Simulation summary

We ran r²SCAN+SOC on LuNiC2 (Amm2, #38) (remark: not checked against measurements; the lattice has imaginary phonons at 295 K in one or more functionals) and found that its product ρλ of resistivity and mean free path (constant mean free path, along a) is 9.93 ×10⁻¹⁶ Ω m², its product ρλ of resistivity and mean free path (constant mean free path, along b) is 36.9 ×10⁻¹⁶ Ω m², its product ρλ of resistivity and mean free path (constant mean free path, along c) is 67.9 ×10⁻¹⁶ Ω m² and its product ρλ of resistivity and mean free path (constant mean free path, averaged over directions) is 21.1 ×10⁻¹⁶ Ω m².
When Ba3Cd2As4 (C2/m) (r2SCAN structure, axes b < c < a) is calculated with LAK (remark: without dispersion, so weakly bound layers or chains may lie too far apart; its Fermi surface is small, so slight doping could change this greatly; it has a gap, or nearly one, in some functional, so may be no metal), the product ρλ of resistivity and mean free path (constant mean free path, from the conductivity's mean over directions) is 673 ×10⁻¹⁶ Ω m².
When Li2AuGa (F-43m, #216) is calculated with r²SCAN+SOC (remark: not checked against measurements), the product ρλ of resistivity and mean free path (constant mean free path) is 9.14 ×10⁻¹⁶ Ω m².
We ran DFT-HSE06 on BaPdSb2 (Cmcm, #63) (r2SCAN structure, axes a < c < b) (remark: without dispersion, so weakly bound layers or chains may lie too far apart) and found that its product ρλ of resistivity and mean free path (constant mean free path, along a) is 27.1 ×10⁻¹⁶ Ω m², its product ρλ of resistivity and mean free path (constant mean free path, along b) is 73.3 ×10⁻¹⁶ Ω m², its product ρλ of resistivity and mean free path (constant mean free path, along c) is 20.0 ×10⁻¹⁶ Ω m² and its product ρλ of resistivity and mean free path (constant mean free path, from the conductivity's mean over directions) is 29.8 ×10⁻¹⁶ Ω m².
When D022 Al3Ti (I4/mmm, #139) (D022 structure) is calculated with DFT-PBEsol (remark: not checked against measurements), the product ρλ of resistivity and mean free path (constant mean free path, along a) is 14.0 ×10⁻¹⁶ Ω m², the product ρλ of resistivity and mean free path (constant mean free path, along c) is 15.1 ×10⁻¹⁶ Ω m² and the product ρλ of resistivity and mean free path (constant mean free path, averaged over directions) is 14.4 ×10⁻¹⁶ Ω m².
When Cu3Au-type Zr3In (r2SCAN structure) is calculated with r²SCAN+SOC, the product ρλ of resistivity and mean free path (constant mean free path) is 14.9 ×10⁻¹⁶ Ω m².
We ran LAK on YPtIn (P-62m, #189) (r2SCAN structure) and found that its product ρλ of resistivity and mean free path (constant mean free path, along a) is 21.1 ×10⁻¹⁶ Ω m², its product ρλ of resistivity and mean free path (constant mean free path, along c) is 9.43 ×10⁻¹⁶ Ω m² and its product ρλ of resistivity and mean free path (constant mean free path, from the conductivity's mean over directions) is 14.9 ×10⁻¹⁶ Ω m².
We ran DFT-PBEsol on CaCuP (P6_3/mmc, #194) (r2SCAN structure) (remark: it has a gap, or nearly one, in some functional, so may be no metal) and found that its product ρλ of resistivity and mean free path (constant mean free path, along a) is 115 ×10⁻¹⁶ Ω m², its product ρλ of resistivity and mean free path (constant mean free path, along c) is 215 ×10⁻¹⁶ Ω m² and its product ρλ of resistivity and mean free path (constant mean free path, from the conductivity's mean over directions) is 136 ×10⁻¹⁶ Ω m².